Within LAK ΔSCF on r2SCAN geometries, an O atom (neighbours Ga at 1.84 Å (which has 4 O), In at 2.05 Å (4 O), In at 2.20 Å (6 O)) in InGaZnO4 quenched into the amorphous state at 270 K ps⁻¹ (undefected host, quenched structure no. 2) (remark: not checked against measurements; a learned potential made the glass) is found to have an O 1s XPS binding energy shift vs. the mean over O atoms in the defect-free film of 0.30 eV.